Calculated properties

## Mg4SnSiO8 (P3m1), -1% uniaxial strain along [1-100]
PET-OMAD-S (machine-learned potential) results
strain energy: 0.342 meV per atom
uniaxial stress (tension positive): -1.030 GPa

## tetradymite Bi2Te2S, +4.5% [1-100]/[0001] shear strain
rev-vdW-DF2 results
strain energy: 3.368 meV per atom
shear stress: 0.653 GPa

## K2TeBrCl5 (I4mm), +2.4% axial strain along [100] at fixed cross-section
PBEsol results
strain energy: 0.205 meV per atom
uniaxial stress (tension positive): 0.513 GPa

## Pb2CdSnS4 (P4mm), under biaxial strain of +1.5% in the (001) plane, other dimensions fixed
PBEsol results
strain energy: 4.530 meV per atom
average in-plane normal stress (+ tensile, − compressive): 2.114 GPa

## Ge2SnSiO8 (Pmmm), -2% uniaxial strain along [001]
rigid-ion Morse (force field) results
strain energy: 6.197 meV per atom
uniaxial stress (tension positive): -10.42 GPa

## CoPt4 (I4/mmm), (001) biaxial strain, ε = -1.6%
EAM (force field) results
strain energy: 5.295 meV per atom
average in-plane normal stress (+ tensile, − compressive): -3.745 GPa

## CdHg3Zn3Te7 (R3m), (0001) biaxial strain, ε = +2.4%
Stillinger-Weber (force field) results
strain energy: 9.467 meV per atom
average in-plane normal stress (+ tensile, − compressive): 1.974 GPa

## Ti2PtAl3 (P6_3/mmc), under biaxial strain of +3% in the (0001) plane, other dimensions fixed
MACE-MPA-0 (machine-learned potential) results
strain energy: 21.89 meV per atom
average in-plane normal stress (+ tensile, − compressive): 6.916 GPa

## Hf4MnCu (P4/mmm), +1% axial strain in the [100] direction
PET-OMat-S (machine-learned potential) results
strain energy: 0.824 meV per atom
uniaxial stress (tension positive): 1.466 GPa

## Cs2PbTe2 (Ibam), +2.4% biaxial strain in the (001) plane, other dimensions held
r2SCAN results
strain energy: 5.165 meV per atom
average in-plane normal stress (+ tensile, − compressive): 0.657 GPa

## Ag2SiSeTe2 (Cmc2_1), (100) biaxial strain, ε = +0.8%
PBEsol results
strain energy: 0.725 meV per atom
average in-plane normal stress (+ tensile, − compressive): 0.545 GPa

## Cs2InBiBr6 (Fm-3m), +1% biaxial strain in the (001) plane
PET-OMat-S (machine-learned potential) results
strain energy: 0.872 meV per atom
average in-plane normal stress (+ tensile, − compressive): 0.313 GPa

## rhombohedral Bi2Se3 (R-3m), -0.5% uniaxial strain along [11-20]
GFN1-xTB (tight binding) results
strain energy: 0.106 meV per atom
uniaxial stress (tension positive): -0.265 GPa

## In4GaAsSb4 (Imm2), +0.8% biaxial strain in the (001) plane
PBEsol results
remark: doubtful
strain energy: 0.739 meV per atom

## eta-AuSn4 (Ccce), +4.5% [100]/[010] shear strain
PET-OMAD-S (machine-learned potential) results
strain energy: 1.152 meV per atom
shear stress: 0.323 GPa

## B1 thallium chloride, under biaxial strain of +2% in the (110) plane, other dimensions fixed
PET-OMat-S (machine-learned potential) results
strain energy: 3.340 meV per atom
average in-plane normal stress (+ tensile, − compressive): 0.724 GPa